Computed values

non-crystalline Ga-Zn oxide of metal composition Ga:Zn = 1:2, Zn atom (bonded to 4 O; 3.30 Å from the defect) at an O vacancy holding two H (charge +2; as one H on metal and a hydroxyl; the missing O was bonded to 1 Ga and 3 Zn; nearest metals Zn at 1.7 Å, Zn at 2.0 Å, Zn at 2.9 Å, Ga at 3.0 Å and Zn at 3.1 Å) by HSE06 on r2SCAN geometries (remark: such values missed their lab check; a learned potential made the glass; includes a lasting rearrangement of the glass) → ⁶⁷Zn quadrupolar coupling constant C_Q -25.9 MHz
non-crystalline Ga-Zn oxide of metal composition Ga:Zn = 1:5, Zn atom (bonded to 4 O at 1.88 to 2.05 Å), undefected host, quenched structure no. 6 by r2SCAN meta-GGA (remark: such values missed their lab check; a learned potential made the glass) → ⁶⁷Zn quadrupolar coupling constant C_Q 20.8 MHz, EFG tensor asymmetry 0.80